Computed values

DFT (r2SCAN) predicts that the (011) surface of gadolinium chromium nickel silicide (Gd2CrNiSi4) (space group Pmmn) has a surface energy of 1.50 J/m2.
DFT (r2SCAN) gives the (12-32) surface of (CO2)3(Cl2) (space group R-3c) a surface energy of 0.01 J/m2.
DFT (r2SCAN) gives the (21-1) surface of chromium manganese hydride (Cr2Mn3H5) (space group C2/m) a surface energy of 1.45 J/m2.
r2SCAN+rVV10 gives the (211) surface of zinc tin antimonide (ZnSnSb2) (space group I-42d) a surface energy of 0.67 J/m2.
r2SCAN+rVV10 predicts that the (11-20) surface of indium protactinium sulfide (InPa2S6) (space group P-3) has a surface energy of 0.67 J/m2.
DFT (r2SCAN) gives the (211) surface of intermetallic Fe8NiRh7 (space group Pm-3m) a surface energy of 2.26 J/m2.
DFT (r2SCAN) gives the (010) surface of Al2Si2O7 (space group P-1) a surface energy of 1.15 J/m2.
DFT (r2SCAN) predicts that the (101) surface of ZrNb3Cr2Mn6 (space group Cm) has a surface energy of 2.36 J/m2.
DFT (r2SCAN) predicts that the (103) surface of BiPO4 (space group I41/a) has a surface energy of 0.65 J/m2.
DFT (r2SCAN) gives the (100) surface of intermetallic NiGa (space group P213) (treated as non-magnetic) a surface energy of 1.52 J/m2.
DFT (r2SCAN) gives the (02-21) surface of NaNiO2 (space group P3121) (remark: may be polar) a surface energy of 0.96 J/m2.
DFT (r2SCAN) predicts that the (2-1-13) surface of scandium titanium oxide (ScTiO3) (space group R-3) has a surface energy of 1.48 J/m2.